{"compound": "Ca2RuGa3", "space_group": "R-3m", "method": "r2SCAN+SOC", "electronic DOS in a window of about ±0.4 eV centered on the Fermi energy [states/eV per atom]": 0.554}
{"compound": "VMo2Co9", "space_group": "P-3m1", "method": "r²SCAN", "electronic DOS in a window of about ±0.4 eV centered on the Fermi energy [states/eV per atom]": 0.852, "largest normal-mode wavenumber at the simulation cell's Brillouin-zone center [cm^-1]": 300.3, "excess enthalpy over a mechanical mixture of Pm-3m VCo3 and Pm-3m MoCo3 [meV atom⁻¹]": 16.61}
{"compound": "TaPtAl2", "space_group": "Cmmm", "method": "AM05", "electronic DOS in a window of about ±0.4 eV centered on the Fermi energy [states/eV per atom]": 0.438}
{"compound": "CdZrZn", "space_group": "P4/nmm, #129", "method": "AM05", "electronic DOS in a window of about ±0.4 eV centered on the Fermi energy [states/eV per atom]": 0.536}
{"compound": "PdTeSe", "space_group": "P21/c, #14", "system": "+1.6% [010] uniaxial strain, lateral dimensions fixed", "method": "HSE06", "electronic DOS in a window of about ±0.4 eV centered on the Fermi energy [states/eV per atom]": 0.417}
{"compound": "SrPtGe3", "space_group": "Fmm2", "method": "r²SCAN", "electronic DOS in a window of about ±0.4 eV centered on the Fermi energy [states/eV per atom]": 0.306, "largest normal-mode wavenumber at the simulation cell's Brillouin-zone center [cm^-1]": 241.1}
{"compound": "Mo2RuIr5Al4", "space_group": "I4/mmm, #139", "system": "uniaxial [100] strain of +0.8%", "method": "optB88-vdW", "electronic DOS in a window of about ±0.4 eV centered on the Fermi energy [states/eV per atom]": 0.324}
{"compound": "NiPdAu2In8", "space_group": "I4/mmm, #139", "method": "LDA", "electronic DOS in a window of about ±0.4 eV centered on the Fermi energy [states/eV per atom]": 0.380}
{"compound": "NbTi5C3N3", "space_group": "P4mm, #99", "method": "GGA-PBEsol", "electronic DOS in a window of about ±0.4 eV centered on the Fermi energy [states/eV per atom]": 0.327, "G_Hill [GPa]": 204.0, "E_Hill [GPa]": 496.3, "elastic modulus C11 [GPa]": 549.1, "elastic modulus C12 [GPa]": 192.3, "elastic modulus C13 [GPa]": 135.5}
{"compound": "ordered Pd3AuMg1.5Cd0.5", "space_group": "I4mm, #107", "method": "r2SCAN+rVV10", "electronic DOS in a window of about ±0.4 eV centered on the Fermi energy [states/eV per atom]": 0.276}
{"compound": "GaAlNAs", "space_group": "Pmn21, #31", "method": "vdW-DF-cx", "electronic DOS in a window of about ±0.4 eV centered on the Fermi energy [states/eV per atom]": 0.075}
{"compound": "MnCuPtAu", "space_group": "Pmmm, #47", "system": "constrained to the MnIrPtAu lattice", "method": "AM05", "electronic DOS in a window of about ±0.4 eV centered on the Fermi energy [states/eV per atom]": 0.338, "maximum local spin moment [μ_B]": 3.931}
{"compound": "YScS2", "space_group": "Cm, #8", "method": "SCAN", "electronic DOS in a window of about ±0.4 eV centered on the Fermi energy [states/eV per atom]": 0.319}
{"compound": "AlAu", "space_group": "P-6m2, #187", "system": "(3,3) superlattice", "method": "SCAN+rVV10", "electronic DOS in a window of about ±0.4 eV centered on the Fermi energy [states/eV per atom]": 0.321}
{"compound": "Ta2NbV3Mn6", "space_group": "Cmmm, #65", "system": "under biaxial strain of +3% in the (010) plane, other dimensions fixed", "method": "r²SCAN", "electronic DOS in a window of about ±0.4 eV centered on the Fermi energy [states/eV per atom]": 0.382, "energy difference ΔE with respect to the unstrained lattice [meV atom⁻¹]": 38.72, "mean biaxial stress (tension positive) [GPa]": 14.80}
{"compound": "Ir2Co4AlGa5", "space_group": "I4/mmm", "method": "r²SCAN", "electronic DOS in a window of about ±0.4 eV centered on the Fermi energy [states/eV per atom]": 0.349, "spin polarization ratio near the Fermi energy [%]": 19.99, "largest normal-mode wavenumber at the simulation cell's Brillouin-zone center [cm^-1]": 346.6, "maximum local spin moment [μ_B]": 0.711, "excess enthalpy over a mechanical mixture of P4/mmm IrCo2Al3 and P4/mmm IrCo2Ga3 [meV atom⁻¹]": 13.24}